First-principles data

rev-vdW-DF2 gives the reaction Al(Me-amd)(CH3)2* → Al(Me-amd)(CH3)* + CH3* on Al/Cu-terminated θ-CuAl2(101) (Me-amd: N,N'-dimethylacetamidinate) an Al-C bond length in the transition state (breaking bond) of 2.50 Å, a ν_imag of the transition state (magnitude, slab frozen) of 94 cm-1, a Bader charge on the adsorbate in the transition state (net) of -0.32 e and a zero-point energy correction to the forward activation energy of -0.02 eV.